First-principles data

SiBr2N(CH3)2 on Si-terminated HfSi(210) (b < c < a setting); rev-vdW-DF2 (remark: a bond is so stretched that an adsorbate may be little more than its pieces; some starts fell apart, so it may be short-lived); silicon–bromine bond length in the adsorbate 2.67 Å